Computed values

Li$_7$Sn [P$\bar{1}$], on the lattice of Li7Al | DFT (PBEsol) | calculated energy gap 0.0 eV
AlSbSiS [P3m1] | mBEEF | calculated energy gap 1.3 eV
Mg$_5$Pt$_6$Al [Immm] | mBEEF | calculated energy gap 0.0 eV
NiPtBi$_3$ [P2$_1$/m], +1.5% uniaxial strain along [001] | HSE06 hybrid DFT | calculated energy gap 0.0 eV
B2 MnPd [Pm-3m], +2.4% biaxial strain in the (001) plane, other dimensions held | HSE06 hybrid DFT (remark: not the ground state) | calculated energy gap 0.0 eV; vs experiment: unstrained MnPd (P4/mmm): band gap 0 eV (metallic, no gap)
B1 thallium chloride, +1% biaxial strain in the (110) plane | HSE06 hybrid DFT | calculated energy gap 3.3 eV; vs experiment: unstrained TlCl (Pm-3m): band gap 3.22 eV (indirect)
Li$_3$La$_3$Pd$_2$PtSi$_3$ [Imm2] | B3LYP | calculated energy gap 0.8 eV
C$_2$H$_2$N$_4$O$_{12}$ [P2$_1$/c], +2.4% biaxial strain in the (010) plane, other dimensions held | rVV10 | calculated energy gap 3.8 eV
As$_3$SbSTe$_5$ [R3m] | HSE06+D3(BJ) | calculated energy gap 0.2 eV
CoPdB$_2$ [Pmc2$_1$] | r2SCAN meta-GGA | calculated energy gap 0.0 eV
cadmium diarsenide (CdAs$_2$) [I4$_1$22], -0.8% biaxial strain in the (100) plane | HSEsol | calculated energy gap 0.9 eV; vs experiment: unstrained CdAs2 (tetragonal, I4122): band gap 1.0 eV
PbHg$_5$S$_4$Se$_2$ [P3m1] | PBE0 (remark: doubtful) | calculated energy gap 1.0 eV
BaSrRhPb [R3m] | r2SCAN meta-GGA | calculated energy gap 0.0 eV
ordered SnS$_{0.25}$Se$_{1.5}$Te$_{0.25}$ [P3m1], +3% uniaxial strain along [11-20] | r2SCAN+D3(BJ) | calculated energy gap 0.0 eV
ordered Mg$_{0.75}$Zn$_{0.25}$Se$_{0.25}$S$_{0.5}$Te$_{0.25}$ [Fmm2] | r2SCAN meta-GGA | calculated energy gap 2.1 eV
Ba2GaNbO6 [Fm-3m] | DD-r2SCANH | calculated energy gap 5.5 eV